Calculated properties

## α-cristobalite SiO2(101) slab with 4.9 single Si–OH groups per square nanometer of surface, reaction O-SiH2(NEt2)* + H → O-SiH2(NEtCHMe)* + H2 (hydrogen abstraction by a radical; following O-H* + SiH2(NEt2)2 → O-SiH2(NEt2)* + HNEt2; the grafted Si is bonded to one O of the surface), lateral cell size 1.63 nm²
HSE06-D3(BJ)//r2SCAN+rVV10 results
remark: not checked against measurements; no other adsorption site was searched
energy change on reactant adsorption (adsorbed minus separated): 0.05 eV

## Si(100)-(2×1), with one H on each dimer atom, etch step Cl2(g) → Cl (on a further Si and a further Si) + Cl (on a further Si), with the surface's Si-Si parted (the first reaction of Cl2 near the Si-Si back bond of (*Si)SiCl3; once the site has reacted with 2 HCl), 1.18 nm² cell
RPBE//r2SCAN+rVV10 results
remark: not checked against measurements
energy of adsorption before the reaction step (negative if bound): 0.19 eV
reaction energy ΔEr from the isolated reactants to the product: 0.35 eV

## NH2/NH-terminated β-Si3N4(0001) (6.0 and 6.0 nm⁻², respectively), etch step (*N)2(*NH)Si(OH) + HCOOH(g) → (*N)2Si(OCHO)(OH)···*NH2 (HCOOH adding across the Si-N back bond (to *NH)), A = 1.50 nm² per surface cell
RPBE//r2SCAN+rVV10 results
remark: not checked against measurements
energy of adsorption before the reaction step (negative if bound): -0.39 eV

## clean Cu(111), etch step NF3(g) → F (on 3 Cu) + NF2 (on 1 Cu) (NF3 breaking its N-F bond), A = 0.88 nm² per surface cell
rev-vdW-DF2//r2SCAN+rVV10 results
remark: not checked against measurements
energy of adsorption before the reaction step (negative if bound): -0.10 eV
reaction energy ΔEr from the isolated reactants to the product: -1.60 eV